Simulation summary

formula & space group & functional & remark & result \\
\hline
CsTlCl3 & Pm-3m & GGA-PBE & - & DOS near E$_F$ (about ±0.2 eV) 0.214 states/eV per atom \\
Pt$_2$MnGa & Fm$\bar{3}$m & DFT-LDA & - & DOS near E$_F$ (about ±0.2 eV) 0.552 states/eV per atom; average v$_F$ 5.564 10⁵ m/s; DOS spin polarization near E$_F$ -21.28 %; largest on-site spin moment 3.583 Bohr magnetons \\
CrTaN$_2$ & R$\bar{3}$m & GGA-PBEsol & - & DOS near E$_F$ (about ±0.2 eV) 0.483 states/eV per atom; average v$_F$ 5.358 10⁵ m/s; DOS spin polarization near E$_F$ -6.24 %; largest on-site spin moment 1.876 Bohr magnetons \\
Ba2RuMnBi4 & I-4m2 & GGA-PBE & doubtful & DOS near E$_F$ (about ±0.2 eV) 1.123 states/eV per atom \\